Relaxed structures from a DFT study of the In vacancy at the In core of the 90° Shockley partial in InP (F-43m)

They can include metastable forms and reference structures, such as a clean host or a free molecule. Learned potentials proposed many of the starting structures, and made any amorphous part.

The defect in the dipole's cell (In287P288, charge +1), relaxed in r2SCAN:
575
Lattice="20.4103 -20.5032 0.021 22.9027 20.5032 -0.0398 0 0 16.707" pbc="T T T"
P 11.419 -10.686 0.021
P 21.134 -7.266 0.005
P 28.305 -7.249 0.006
In 23.544 -6.402 0.002
In 30.706 -6.414 0.028
In 9.014 -6.321 0.01
P 37.716 -3.918 -0.001
P 23.678 -3.839 -0.003
P 30.785 -3.849 0.012
P 8.995 -3.737 0.009
In 26.084 -2.958 -0.008
In 11.437 -2.811 0.007
P 36.9 2.933 -0.013
P 22.006 2.979 -0.015
In 17.222 3.83 0.002
In 24.437 3.862 -0.015
P 31.877 6.349 0.036
P 17.377 6.387 0.011
P 24.577 6.419 -0.007
In 34.307 7.234 -0.009
In 12.662 7.301 -0.004
In 19.778 7.251 0
In 27.004 7.27 -0.002
P 12.658 9.834 0.004
P 19.83 9.811 0.005
P 27.063 9.837 -0.008
In 15.055 10.65 0.039
In 22.229 10.686 -0.009
In 29.487 10.703 0.003
P 22.206 13.25 -0.017
P 29.495 13.28 -0.018
In 17.409 14.037 -0.003
In 24.614 14.111 -0.025
In 31.857 3.77 0.11
P 15.02 13.196 0.093
In 33.193 -3.078 0.29
P 33.946 -0.606 0.901
P 36.024 -0.622 1.737
P 12.765 -3.793 2.012
P 30.026 -0.49 2.007
P 15.564 -0.394 1.986
P 22.859 -0.426 2.042
In 4.957 0.446 2.049
In 18.037 0.433 2.038
In 25.318 0.445 1.988
In 40.923 0.449 2.007
In 6.802 3.918 2.031
In 9.069 7.318 2.044
P 20.875 16.65 2.05
In 23.267 17.517 2.034
P 22.941 20.07 1.98
P 17.668 -17.509 2.074
In 20.084 -16.653 2.07
P 19.937 -14.098 2.083
P 27.1 -14.045 2.067
In 15.039 -13.276 2.092
In 22.345 -13.247 2.077
P 15.038 -10.694 2.087
P 22.295 -10.688 2.086
P 29.453 -10.648 2.087
In 31.861 -9.867 2.101
In 10.212 -9.79 2.111
In 17.464 -9.826 2.092
In 24.695 -9.827 2.083
P 17.506 -7.254 2.092
P 24.72 -7.268 2.088
P 31.851 -7.333 2.1
P 10.236 -7.202 2.102
In 12.68 -6.364 2.058
In 19.935 -6.405 2.09
In 27.116 -6.411 2.089
P 27.215 -3.853 2.079
P 5.294 -3.795 2.096
P 20.065 -3.84 2.087
In 36.528 -3.134 2.101
In 22.494 -2.974 2.077
In 29.614 -3.032 2.095
In 7.722 -2.892 2.101
In 15.232 -2.948 2.071
P 7.475 -0.327 2.077
P 4.451 2.974 2.055
P 18.416 2.972 2.075
P 25.665 2.99 2.058
P 11.337 3.135 2.114
In 35.556 3.708 2.075
In 20.831 3.844 2.073
In 28.131 3.818 2.069
In 13.748 3.919 2.122
P 35.514 6.304 2.065
P 20.973 6.401 2.086
P 28.224 6.386 2.078
P 13.818 6.459 2.1
In 30.663 7.225 2.127
In 16.223 7.259 2.103
In 23.379 7.277 2.082
P 16.245 9.806 2.12
P 23.436 9.839 2.08
P 30.7 9.809 2.091
In 18.637 10.663 2.094
In 25.85 10.702 2.077
P 18.603 13.218 2.093
P 25.842 13.269 2.066
In 20.991 14.091 2.071
In 28.262 14.139 2.069
In 34.235 -6.523 2.227
P 33.032 2.88 2.248
In 11.439 0.622 2.284
P 34.176 -3.985 2.414
In 32.34 0.415 2.643
P 39.628 -0.428 4.034
In 28.79 0.426 4.039
In 37.132 0.427 3.984
P 3.641 -0.434 4.078
P 26.39 -0.431 4.13
In 1.215 0.433 4.103
In 21.667 0.435 4.144
P 36.878 2.968 4.141
In 24.455 3.849 4.149
In 39.324 3.834 4.119
In 24.599 14.1 4.149
P 24.479 16.657 4.129
In 19.668 17.531 4.124
P 21.264 -17.524 4.164
In 23.66 -16.662 4.161
P 16.294 -14.108 4.175
P 23.524 -14.109 4.172
In 18.717 -13.25 4.173
In 25.911 -13.24 4.173
P 11.423 -10.702 4.19
P 18.682 -10.686 4.177
P 25.859 -10.691 4.178
In 13.842 -9.803 4.181
In 21.098 -9.832 4.176
In 28.249 -9.847 4.177
P 21.132 -7.269 4.177
P 28.247 -7.308 4.181
P 13.87 -7.223 4.176
In 30.66 -6.574 4.193
In 16.307 -6.371 4.182
In 23.541 -6.406 4.176
In 9.033 -6.281 4.193
P 30.639 -4.053 4.169
P 37.728 -3.892 4.199
P 16.415 -3.796 4.188
P 23.663 -3.845 4.169
P 9.061 -3.672 4.192
In 3.983 -2.983 4.163
In 11.617 -3.013 4.16
In 18.877 -2.969 4.178
In 26.07 -2.982 4.165
P 12.411 -0.555 4.233
P 19.2 -0.418 4.167
In 14.753 0.447 4.244
P 29.33 2.944 4.182
P 14.914 2.997 4.176
P 22.025 2.981 4.155
P 7.869 3.122 4.161
In 17.306 3.853 4.186
In 10.212 4.055 4.203
P 31.871 6.339 4.239
P 17.398 6.405 4.191
P 24.589 6.412 4.162
P 10.242 6.57 4.161
In 34.309 7.214 4.16
In 12.655 7.318 4.184
In 19.796 7.259 4.178
In 27.013 7.27 4.163
P 19.832 9.814 4.179
P 27.072 9.839 4.161
P 12.648 9.854 4.182
In 15.059 10.632 4.216
In 22.228 10.683 4.169
In 29.496 10.712 4.172
P 22.195 13.242 4.159
P 29.511 13.295 4.156
In 17.412 14.055 4.186
In 8.442 0.621 4.298
In 31.838 3.761 4.33
P 15.041 13.17 4.266
In 32.926 -3.112 4.492
P 32.238 -0.624 5.129
In 10.845 0.637 5.789
P 30.154 -0.621 5.948
P 36.151 -0.495 6.129
In 40.881 0.433 6.134
In 29.576 -3.117 6.242
P 7.038 -0.441 6.188
In 4.667 0.423 6.237
In 25.268 0.457 6.242
P 4.383 2.975 6.249
P 11.413 3.089 6.21
In 28.091 3.843 6.242
P 35.566 6.391 6.249
P 25.81 13.237 6.238
In 20.99 14.101 6.244
In 28.224 14.092 6.236
P 20.863 16.661 6.218
In 23.254 17.526 6.213
P 22.929 20.081 6.163
P 17.637 -17.52 6.255
In 20.058 -16.666 6.259
P 19.923 -14.108 6.266
P 27.083 -14.054 6.282
In 22.332 -13.255 6.268
In 15.085 -13.237 6.27
P 15.06 -10.669 6.27
P 22.286 -10.695 6.269
P 29.445 -10.631 6.278
In 31.856 -9.85 6.294
In 10.215 -9.804 6.278
In 17.483 -9.813 6.267
In 24.685 -9.834 6.272
P 24.706 -7.277 6.27
P 31.852 -7.312 6.302
P 10.233 -7.218 6.276
P 17.519 -7.246 6.266
In 12.676 -6.361 6.292
In 19.945 -6.399 6.266
In 27.105 -6.439 6.274
P 5.218 -3.855 6.251
P 27.18 -3.884 6.266
P 12.752 -3.783 6.322
P 20.075 -3.836 6.264
In 22.501 -2.972 6.261
In 36.527 -3.043 6.273
In 7.626 -2.943 6.25
In 15.239 -2.932 6.311
P 22.833 -0.421 6.255
In 18.094 0.431 6.329
P 18.463 2.975 6.271
P 25.639 2.999 6.253
In 20.866 3.843 6.257
In 35.654 3.832 6.274
In 6.738 3.902 6.266
In 13.805 3.896 6.271
P 13.829 6.443 6.254
P 20.986 6.402 6.263
P 28.211 6.403 6.26
In 30.649 7.244 6.304
In 9.046 7.337 6.258
In 16.227 7.265 6.283
In 23.39 7.266 6.253
P 16.246 9.812 6.304
P 23.431 9.826 6.255
P 30.694 9.817 6.266
In 18.641 10.659 6.268
In 25.843 10.676 6.25
P 18.609 13.211 6.266
In 34.247 -6.513 6.369
P 15.65 -0.392 6.449
P 33.224 2.938 6.427
P 34.204 -3.969 6.483
In 33.859 0.463 6.811
P 10.472 -0.506 8.011
In 29.083 0.437 8.191
In 37.398 0.399 8.165
P 8.857 -3.853 8.344
In 3.98 -2.988 8.345
In 26.083 -2.954 8.347
In 11.271 -2.947 8.283
P 26.58 -0.421 8.256
P 39.8 -0.445 8.274
In 1.18 0.424 8.342
In 8.122 0.387 8.32
P 36.901 2.93 8.343
P 7.939 2.964 8.298
P 29.365 2.975 8.31
In 39.322 3.842 8.322
In 10.27 3.944 8.305
In 24.447 3.857 8.348
P 10.246 6.482 8.316
In 34.307 7.226 8.342
In 12.647 7.287 8.335
P 12.65 9.824 8.344
P 27.044 9.813 8.345
In 22.237 10.694 8.344
P 29.44 13.222 8.33
P 22.194 13.252 8.336
In 24.598 14.101 8.326
P 24.474 16.66 8.305
In 19.669 17.499 8.319
P 21.255 -17.527 8.356
In 23.65 -16.662 8.371
P 16.297 -14.103 8.363
P 23.53 -14.104 8.363
In 18.718 -13.246 8.359
In 25.915 -13.218 8.376
P 11.42 -10.695 8.371
P 18.682 -10.683 8.358
P 25.883 -10.663 8.365
In 13.844 -9.816 8.368
In 21.096 -9.827 8.358
In 28.276 -9.799 8.372
P 21.134 -7.263 8.357
P 13.889 -7.242 8.37
P 28.303 -7.246 8.366
In 8.95 -6.407 8.36
In 16.323 -6.392 8.368
In 23.543 -6.397 8.358
In 30.705 -6.413 8.38
P 37.717 -3.917 8.352
P 16.449 -3.83 8.381
P 23.676 -3.833 8.351
P 30.786 -3.848 8.364
In 18.896 -2.986 8.367
P 3.622 -0.439 8.395
P 19.245 -0.442 8.417
In 21.671 0.436 8.363
P 22.023 2.982 8.36
P 14.978 3.092 8.353
In 17.349 3.903 8.36
P 31.875 6.345 8.389
P 17.428 6.445 8.365
P 24.576 6.412 8.351
In 19.82 7.284 8.353
In 27 7.252 8.354
P 19.841 9.835 8.359
In 15.047 10.649 8.391
In 29.466 10.659 8.357
P 15.018 13.196 8.444
In 17.409 14.038 8.351
In 14.433 0.592 8.53
In 31.855 3.766 8.461
In 33.196 -3.078 8.642
P 33.951 -0.607 9.253
In 11.911 0.611 9.742
P 36.028 -0.623 10.091
P 17.662 -17.513 10.442
P 19.933 -14.1 10.448
P 27.117 -14.106 10.442
P 22.294 -10.688 10.446
P 29.455 -10.675 10.447
In 31.858 -9.875 10.447
In 17.467 -9.837 10.449
P 24.72 -7.265 10.444
P 31.849 -7.339 10.45
P 10.235 -7.213 10.442
In 27.117 -6.409 10.448
In 12.657 -6.28 10.416
P 27.217 -3.851 10.433
P 5.228 -3.84 10.439
P 12.7 -3.684 10.353
In 22.503 -2.974 10.441
In 29.617 -3.033 10.448
In 15.216 -2.907 10.437
P 30.027 -0.49 10.357
P 22.885 -0.428 10.428
In 25.334 0.446 10.354
In 40.917 0.444 10.393
P 4.459 2.969 10.424
P 25.668 2.99 10.426
P 11.414 3.079 10.363
In 35.554 3.706 10.43
In 6.846 3.84 10.41
In 28.133 3.816 10.429
In 13.76 3.987 10.384
P 35.511 6.303 10.421
P 20.976 6.399 10.445
P 28.224 6.383 10.437
P 13.832 6.515 10.435
In 9.08 7.283 10.421
In 16.238 7.285 10.449
In 23.379 7.27 10.44
P 23.427 9.831 10.436
P 30.701 9.801 10.446
In 18.644 10.675 10.45
In 25.839 10.685 10.432
P 18.604 13.227 10.449
P 25.814 13.247 10.419
In 20.992 14.094 10.43
In 28.231 14.102 10.419
P 20.873 16.652 10.41
In 23.265 17.515 10.402
P 22.934 20.068 10.408
In 20.075 -16.655 10.451
In 15.037 -13.282 10.452
In 22.339 -13.246 10.451
P 15.04 -10.702 10.456
In 10.216 -9.796 10.462
In 24.692 -9.822 10.451
P 17.517 -7.269 10.456
In 19.941 -6.412 10.451
P 20.079 -3.85 10.457
In 36.53 -3.136 10.456
In 7.647 -2.964 10.455
In 4.859 0.428 10.483
In 18.053 0.424 10.516
P 18.432 2.969 10.461
In 20.836 3.841 10.45
In 30.665 7.22 10.483
P 16.251 9.828 10.473
In 34.234 -6.526 10.581
P 7.327 -0.414 10.578
P 15.614 -0.384 10.594
P 33.03 2.88 10.601
P 34.176 -3.988 10.767
In 32.342 0.414 10.993
P 11.504 -0.218 12.179
In 37.121 0.426 12.343
In 11.468 -2.78 12.44
P 39.613 -0.433 12.406
In 28.802 0.427 12.395
P 21.292 -17.523 12.532
In 23.696 -16.669 12.536
P 16.29 -14.113 12.534
P 23.539 -14.115 12.535
In 18.711 -13.253 12.533
In 25.934 -13.261 12.533
P 11.419 -10.697 12.548
P 18.682 -10.692 12.535
P 25.869 -10.707 12.533
In 28.259 -9.861 12.536
In 13.83 -9.777 12.529
In 21.096 -9.836 12.533
P 21.138 -7.276 12.534
P 28.25 -7.319 12.535
P 13.855 -7.189 12.516
In 30.663 -6.581 12.546
In 16.305 -6.379 12.534
In 23.542 -6.405 12.532
In 9.019 -6.32 12.529
P 30.64 -4.058 12.521
P 16.406 -3.816 12.534
P 23.672 -3.847 12.527
P 9.017 -3.737 12.509
In 3.998 -2.996 12.536
In 18.866 -2.983 12.537
In 26.077 -2.981 12.521
P 26.407 -0.433 12.491
In 1.251 0.434 12.522
In 21.693 0.431 12.534
In 8.859 0.539 12.49
P 29.335 2.946 12.54
P 8.064 2.999 12.478
P 14.79 3.041 12.513
P 22.02 2.979 12.534
P 36.871 2.967 12.499
In 17.214 3.828 12.522
In 24.45 3.848 12.516
In 39.317 3.831 12.482
P 17.376 6.388 12.538
P 24.583 6.409 12.523
P 10.287 6.475 12.499
In 19.776 7.247 12.528
In 34.308 7.219 12.515
In 12.657 7.335 12.528
In 27.008 7.265 12.521
P 19.827 9.806 12.533
P 27.064 9.833 12.517
P 12.648 9.868 12.532
In 22.224 10.678 12.525
In 29.488 10.7 12.525
P 22.196 13.239 12.517
P 29.496 13.278 12.503
In 17.412 14.055 12.544
In 24.601 14.096 12.51
P 24.489 16.656 12.493
In 19.668 17.53 12.487
P 37.728 -3.892 12.558
P 3.691 -0.443 12.564
P 19.241 -0.44 12.589
In 14.146 0.545 12.555
In 10.422 3.931 12.58
P 31.872 6.342 12.597
In 15.062 10.634 12.571
P 15.041 13.172 12.623
In 31.84 3.763 12.686
In 32.927 -3.115 12.845
P 32.241 -0.627 13.48
P 30.159 -0.625 14.303
P 36.139 -0.498 14.483
P 7.531 -0.377 14.543
In 40.878 0.435 14.496
P 22.923 20.075 14.537
P 17.644 -17.518 14.61
In 20.069 -16.666 14.613
P 19.925 -14.109 14.621
P 27.141 -14.103 14.611
In 22.334 -13.256 14.618
In 15.079 -13.231 14.62
P 15.054 -10.663 14.61
P 22.288 -10.697 14.623
P 29.463 -10.665 14.625
In 10.216 -9.789 14.637
In 17.48 -9.818 14.619
In 24.686 -9.834 14.616
P 17.52 -7.256 14.615
P 24.709 -7.278 14.621
P 10.233 -7.202 14.625
In 19.946 -6.411 14.619
In 27.108 -6.441 14.624
In 12.648 -6.276 14.603
P 20.08 -3.853 14.614
P 27.184 -3.887 14.62
P 5.292 -3.813 14.616
P 12.667 -3.682 14.584
In 29.579 -3.12 14.595
In 15.162 -2.952 14.611
In 22.503 -2.981 14.615
In 36.522 -3.045 14.629
In 7.727 -2.943 14.604
P 15.394 -0.388 14.613
P 22.869 -0.436 14.62
In 4.999 0.438 14.584
In 17.929 0.431 14.613
In 25.293 0.457 14.604
P 11.411 2.772 14.581
P 4.504 2.968 14.586
P 18.374 2.964 14.616
P 25.647 3 14.611
In 6.889 3.84 14.571
In 20.804 3.831 14.611
In 28.097 3.848 14.599
In 35.649 3.835 14.629
In 13.612 3.942 14.586
P 20.961 6.391 14.617
P 28.214 6.408 14.617
P 35.562 6.394 14.605
P 13.818 6.475 14.611
In 9.105 7.293 14.592
In 16.219 7.259 14.629
In 23.373 7.264 14.609
P 23.433 9.828 14.611
P 30.697 9.828 14.622
In 18.64 10.656 14.622
In 25.848 10.69 14.606
P 18.612 13.208 14.622
P 25.839 13.257 14.596
In 20.994 14.099 14.602
In 28.26 14.122 14.594
P 20.873 16.66 14.577
In 23.267 17.523 14.576
In 31.862 -9.855 14.652
P 31.851 -7.316 14.659
In 34.246 -6.515 14.725
In 30.651 7.253 14.661
P 16.247 9.808 14.658
P 34.201 -3.971 14.839
P 33.221 2.939 14.783
In 33.852 0.463 15.168
In 29.091 0.436 16.547
In 37.386 0.402 16.515
P 39.782 -0.45 16.619
P 26.593 -0.426 16.616
P 11.386 -0.228 16.645
In 8.669 0.538 16.637
In 10.391 3.938 16.551
P 21.296 -17.523 16.69
In 23.7 -16.668 16.685
P 16.294 -14.098 16.71
P 23.548 -14.109 16.697
In 18.716 -13.243 16.709
In 25.932 -13.219 16.676
P 18.68 -10.68 16.711
P 25.89 -10.665 16.699
In 13.841 -9.802 16.7
In 21.096 -9.828 16.709
In 28.283 -9.803 16.705
P 13.877 -7.225 16.67
In 16.315 -6.387 16.7
P 16.423 -3.822 16.682
In 4.031 -2.971 16.703
In 18.877 -2.993 16.694
P 3.749 -0.415 16.66
P 19.196 -0.443 16.663
In 1.266 0.433 16.652
In 21.641 0.434 16.675
In 14.206 0.558 16.666
P 8.027 3.026 16.69
P 29.369 2.975 16.664
P 14.784 3.054 16.687
In 39.32 3.846 16.67
P 10.278 6.476 16.69
P 24.515 16.674 16.661
In 19.667 17.497 16.67
